According to WC, CoAg (space group P-6m2) (-1.2% uniaxial strain along [1-100]) has a magnetic moment of 0.88 μB per atom.
According to DFT (PBEsol), Na4CuPdF8 (space group P-1) (+1.2% biaxial strain in the (001) plane) has a magnetic moment of 0.07 μB per atom.
According to HSE06 hybrid DFT, AuFeOTe (space group Cmme) has a magnetic moment of 0.00 μB per atom.
At the DFT (PBE) level, ReSn2S6 (space group P-3m1) shows a magnetic moment of 0.11 μB per atom.
At the r2SCAN meta-GGA level, CrAsO4F (space group Pnma) shows a magnetic moment of 0.29 μB per atom.
At the DFT-LDA level, MnFe3B4 (space group Pm) (+2% biaxial strain in the (001) plane) shows a magnetic moment of 0.63 μB per atom.
At the PBE+D3(BJ) level, MoReSe4 (space group Cm) (on the lattice of MoReTe4) shows a magnetic moment of 0.05 μB per atom.
According to DFT (PBEsol), CaMn2Sb2 (space group P-3m1) (at 2 GPa) has a magnetic moment of 0.00 μB per atom.
At the DFT (PBE) level, CoAg2Al (space group P3m1) (at 15 GPa) shows a magnetic moment of 0.19 μB per atom.
At the DFT (PBE) level, Pb2RuZrO6 (space group I4/m) shows a magnetic moment of 0.20 μB per atom.
At the r2SCAN meta-GGA level, MnFe3Co2Ni2 (space group Fmmm) (+2% biaxial strain in the (001) plane) shows a magnetic moment of 2.24 μB per atom.
At the revTPSS level, double perovskite Ba2NiMoO6 (space group Fm-3m) shows a magnetic moment of 0.20 μB per atom.
According to DFT (PBE), Nb4Mn5Ni3 (space group P-6m2) has a magnetic moment of 0.00 μB per atom.
At the SCAN level, HfNi5 (space group F-43m) (remark: doubtful) shows a magnetic moment of 0.27 μB per atom.
At the PBE+U level, MnFeB2O6 (space group P-1) shows a magnetic moment of 0.00 μB per atom.
According to WC, stannite CFTS has a magnetic moment of 0.49 μB per atom.
According to DFT (PBE), LaNdBi2 (space group R-3m) (-3% biaxial strain in the (0001) plane) has a magnetic moment of 0.79 μB per atom.
At the r2SCAN meta-GGA level, Mn2CO4 (space group Fddd) shows a magnetic moment of 0.00 μB per atom.
According to DFT (PBEsol), BaFe2Te3 (space group Cmcm) has a magnetic moment of 1.11 μB per atom.
At the DFT (PBEsol) level, PtNi2 (space group Immm) (-2% uniaxial strain along [100]) shows a magnetic moment of 0.56 μB per atom.
According to DFT (PBE), Y3Mn13B2 (space group C222) has a magnetic moment of 0.19 μB per atom.
According to DFT (PBE), a 2D form of Hf2VSe6 has a magnetic moment of 0.13 μB per atom.
At the rev-vdW-DF2 level, CuNb2MoCo8 (space group P-4m2) (on the lattice of TiNb2MoCo8) shows a magnetic moment of 0.55 μB per atom.
According to TPSS, ordered Mn3In0.5Ga0.5C (space group P4/mmm) (+3% biaxial strain in the (001) plane, other dimensions held) has a magnetic moment of 1.44 μB per atom.